Task: estimate the r2SCAN meta-GGA result for Cu substituting for Ti at the Σ3 (112)[1-10] symmetric tilt grain boundary in rock-salt TiN (one solute per 0.88 nm² of GB, occupying the Ti site that is most compressed) (remark: not checked against measurements).
Answer: energy of the segregated solute minus that of the solute on a substitutional site in bulk TiN 0.44 eV